wurtzite GaN co-doped with Mg on 2.08% of cation sites and O on 2.08% of anion sites, 0 GPa, Ga47MgN47O quasirandom supercell, single configuration / r2SCAN meta-GGA (remark: not checked against measurements) / lattice parameter a: 3.187 Å / lattice parameter c: 5.186 Å